First-principles data

At the r2SCAN+rVV10 level, the cubic SrPd2 (100)/monoclinic InGa3N4 (010) [wurtzite (11-20)] interface (remark: this method failed a lab check: work of separation) shows a work of separation of 2.07 J/m². At the r2SCAN+rVV10 level, P-3m1 BaMg2As2(0001) on I4/mmm Sr2ZnN2(001) shows a work of separation of 1.41 J/m², a shortest distance across of 2.04 Å and an interface dipole of 2.47 eV. According to r2SCAN+rVV10, the cubic TiW (110) [bcc (110)]/cubic CuBr (110) interface (remark: this method failed a lab check: work of separation) has a work of separation of 2.42 J/m². According to r2SCAN+rVV10, the L12 VIr3 (110)/orthorhombic MgSiN2 (010) interface (remark: this method failed a lab check: work of separation) has a work of separation of 2.52 J/m². At the r2SCAN+rVV10 level, the cubic Laves phase ScNi2 (110)/β-MoTe2 (001) interface shows a work of separation of 1.77 J/m², a shortest distance across of 2.38 Å and a contact potential of -0.56 eV. At the r2SCAN+rVV10 level, the monoclinic Ag2SiS3 (001)/cubic CdTe (100) interface shows a work of separation of 0.77 J/m², a shortest distance across of 2.67 Å and an interface dipole of -0.20 eV. At the r2SCAN+rVV10 level, Pmmn CuTe(001) on I-42d AgGaS2(110) (remark: this method failed a lab check: work of separation) shows a work of separation of 0.24 J/m². At the r2SCAN+rVV10 level, the orthorhombic V2B3 (010)/monoclinic NbSb2 (20-1) interface shows a work of separation of 3.03 J/m², a shortest distance across of 2.52 Å and a contact potential of -0.64 eV. According to r2SCAN+rVV10, Pnma Na2S5(110) on R3m MoS2(0001) has a work of separation of 0.22 J/m², a shortest distance across of 2.90 Å and an interface dipole of -0.49 eV. According to r2SCAN+rVV10, the tetragonal Hf3Ge2 (100)/cubic RbBr (110) interface (remark: this method failed a lab check: work of separation) has a work of separation of 0.92 J/m². At the r2SCAN+rVV10 level, Hf (0001) on a rock salt-type NaF (001) substrate (remark: this method failed a lab check: a work of adhesion's change between two substrates) shows a work of separation of 0.52 J/m², a work of adhesion (at most twice the metal's surface energy) of 0.52 J/m² and a contact angle of 139 degrees. According to r2SCAN+rVV10, the cubic BaSnO3 (110)/pyrochlore Ca2Ta2O7 (110) interface has a work of separation of 1.15 J/m², a shortest distance across of 1.97 Å and an interface dipole of -0.15 eV. According to r2SCAN+rVV10, the cubic Laves phase NdPt2 (110)/cubic CaF2 (110) interface (remark: this method failed a lab check: work of separation) has a work of separation of 0.97 J/m². According to r2SCAN+rVV10, BL SnCPH3O3 has a work of separation of 0.196 J/m², a shear stiffness of 12.8 GPa/nm and a gap between the layers' outermost nuclei of 0.839 Å. According to r2SCAN+rVV10, Au(111) on LiTaO3(10−10) (lithium niobate structure) (remark: this method failed a lab check: a work of adhesion's change between two substrates) has a work of separation of 0.58 J/m², a work of adhesion (at most twice the metal's surface energy) of 0.58 J/m² and a contact angle of 122 degrees. According to r2SCAN+rVV10, Ce (001) on a B-ended CuAl2-type Ta2B (001) substrate has a work of separation of 3.27 J/m², a work of adhesion (at most twice the metal's surface energy) of 2.92 J/m², a contact angle of 0 degrees and a spacing of 1.87 Å.